1. Ta3Nb (Cmcm): DFT (PBEsol) V/N 17.7 Å³ per atom
2. ZrOsCoGa (F-43m): PET-OMat-S (machine-learned potential) G_Hill 69.85 GPa, modulus of elasticity (Hill average) 186.0 GPa, elastic tensor component C11 256.6 GPa, elastic tensor component C12 147.6 GPa, elastic tensor component C44 82.46 GPa, Hill-averaged Poisson ratio 0.331
3. NpCuSbO (P4/nmm): MACE-MPA-0 (machine-learned potential) bulk modulus 83 GPa
4. InB3NP3 (Pm): BEEF-vdW (remark: doubtful: the result may have an error that comes from the set-up or the analysis) reflectance (589 nm) 32.70 %, real refractive index (589 nm) 2.637, extinction coefficient k at 589 nm 1.563
5. NiAu2 (C2/m): MACE-MPA-0 (machine-learned potential) ΔHf 0.07 eV per atom
6. Ti5SSe5Te4 (P3m1): HSE06+D3(BJ) (remark: doubtful: it includes the strain energy of another functional's geometry) ΔHf -1.10 eV per atom
7. Pb2ZrO2Se2 (I4/mmm), +1% [110] uniaxial strain: hybrid DFT (HSE06) cell length a 4.212 angstrom, unit-cell parameter c 16.19 angstrom, ρ 8.044 g/cm3, mean NN distance 2.557 angstrom, minimum first-shell distance around Pb 3.021 angstrom, longest center-to-vertex distance in the Pb coordination polyhedron 3.158 angstrom
8. TaCoNi (Cmcm): hybrid DFT (HSE06) average DOS within approximately ±0.2 eV of the Fermi level 0.422 states/eV per atom, G_Hill 98.46 GPa, modulus of elasticity (Hill average) 261.4 GPa, Hill-averaged Poisson ratio 0.327, longitudinal acoustic velocity (polycrystalline average) 5.417 km/s, polycrystalline transverse sound velocity 2.745 km/s
9. Sr2NiAg (P63/mmc): DFT (r2SCAN) calculated bandgap energy 0.00 eV
10. Sr2AgO2Cl (R-3m): SevenNet-l3i5+D3(BJ) (machine-learned potential) lowest zone-center optical phonon frequency (negative if imaginary) 52.67 cm^-1
11. ZnY2Pd3 (P4/mmm), (001) biaxial strain, ε = +1%: DFT (r2SCAN) (remark: doubtful: the k-mesh, or the interpolation on it, may be too coarse) average DOS within approximately ±0.2 eV of the Fermi level 0.461 states/eV per atom, strain energy 1.928 meV/atom, average in-plane normal stress (+ tensile, − compressive) 1.742 GPa
12. CdZnSeTe (R3m): PET-OMat-S+D3(BJ) (machine-learned potential) (remark: without LO-TO splitting) top zone-centre optical mode 184 cm^-1
13. LuTa3O9 (Pnma): DFT (r2SCAN) ΔHf -3.27 eV per atom
14. LaScPd2InGa (P21/m): DFT (r2SCAN) calculated bandgap energy 0.00 eV
15. Cs4RbAuO2Se (P4/mmm): DFT (r2SCAN) ΔHf -1.19 eV per atom
16. Zr5SnN8 (F-43m): DD-PBE0 calculated direct band gap 1.845 eV